Simulation summary

According to r2SCAN+rVV10, the etch step (*O)SiF3 + HCl(g) + H2O(g) → *OH + H2O(g) + SiClF3(g) (HCl breaking the last Si-O back bond, with H2O as the proton's relay; once the site has reacted with 2 HF) on α-cristobalite SiO2 cut along the (101) plane and hydroxylated to 4.9 Q³ Si–OH groups per nm² (1.63 nm² cell) has a change in zero-point energy from isolated reactants to isolated products of 0.12 eV. According to PBEsol on HSE06 geometries, a substitutional Se atom in diamond (C) (charge +1, spin 1/2, about Cs symmetry, nucleus: C with 4 C at 1.52 to 1.56 Å, 2.46 Å from the atom with the most spin) has a ¹³C isotropic hyperfine parameter a_iso of 43.3 MHz, a ¹³C anisotropic hyperfine parameter b (A∥ = a + 2b) of 0.68 MHz and a Voronoi spin population of the atom of 0.023 electrons. According to r2SCAN with HSE06 band edges, interstitial Pd in zinc-blende ZnSe (F-43m) (remark: a lower state may be missing; less sure for a partly filled d or f shell; a charge may not be stable; the host's gap may be too narrow) has a transition level ε(1+/2+) measured from the VBM of 0.00 eV and a transition level ε(1+/2+) measured down from the CBM of 2.42 eV. At the r2SCAN level, Ag on Hf's site in HfZrO4 (Pc) (net spin 1 μB at charge 0 and 0 μB at charge -1) (remark: such values missed their lab check) shows a ΔE_rel at q = 0, initial geometry q = -1 of 0.69 eV, a Huang–Rhys S of the final charge state 0 after a vertical transition at the geometry of charge state -1 of 17, an effective mode energy in charge state 0, one-dimensional 0/-1 configuration coordinate of 30 meV, a ΔE_rel at q = -1, initial geometry q = 0 of 0.82 eV, a Huang–Rhys S of the final charge state -1 after a vertical transition at the geometry of charge state 0 of 21 and an effective mode energy in charge state -1, one-dimensional 0/-1 configuration coordinate of 30 meV.